First-principles data

Cu7Al6 (R-3m, no. 166) was studied in EAM (force field), where its bulk modulus equals 103 GPa.
Within PBEsol, the (010) surface of Sc6Au5Ag (Cmmm) (14.3 Å film) is found to have a density of states within about 0.2 eV of the Fermi level of 0.930 states/eV per atom.
TiAlN2 (I-42d, no. 122) was studied in PBEsol, where its density of states within about 0.4 eV of the Fermi level equals 0.529 states/eV per atom.
W9Mo2Si16 (C2, no. 5) (middle pair) was studied in HSE06 (remark: doubtful: it includes the strain energy of another functional's geometry), where its interaction energy of the pair (negative for attraction) equals -1.685 eV.
Within SevenNet-0 (machine-learned potential), a neutral Y vacancy in Mg5LaY2 (I4/mmm) (40-atom cell, from the pure elements) is found to have a defect formation energy of 1.19 eV.
Co_Rh (site 4 of 4) in W2Rh9Zn (P4/mmm, no. 123) (dopant: Co, 5.56%) was studied in PBEsol, where its density of states within about 0.4 eV of the Fermi level equals 0.804 states/eV per atom.
Within r²SCAN+D3(BJ), Ti_Nb in K2TaNbO6 (Cm, no. 8) (1 in every 4 substituted) (remark: doubtful: the moment doesn't fit the electron count, so bands are partly filled on this k-mesh) is found to have a net spin moment of the cell of 0.653 μB and a largest spin moment on one atom of 0.063 μB.
TaNbC2 (P-1, no. 2) was studied in r²SCAN+SOC, where its density of states within about 0.4 eV of the Fermi level equals 0.330 states/eV per atom.
Within PBEsol, Mn2FeCo (I-4m2, no. 119) (remark: doubtful) is found to have a net moment of 0.14 μB per atom.
Neutral Vac_Cu (site 3 of 3) in NiCu3Al6 (P3m1, no. 156) (pure-element reservoirs, 30-atom supercell) was studied in LDA (remark: doubtful: it includes the strain energy of another functional's geometry), where its defect formation energy equals 0.87 eV.
Within PBEsol, neutral Vac_Al (site 1 of 2) in Ga3Al4N7 (C2/m, no. 12) (cell size N_atoms = 42) (remark: doubtful) is found to have a net spin moment of the cell of 0.465 μB and a largest spin moment on one atom of 0.038 μB.
Within r2SCAN, Mg_Ti in Ti2PdZn (I4/mmm, no. 139) (1 in every 18 substituted) is found to have a lattice constant a of 3.927 Å, a lattice constant c of 7.965 Å, a mean distance from the doped site to its 12 nearest neighbours of 2.815 Å and a change in volume per atom of 0.537 %.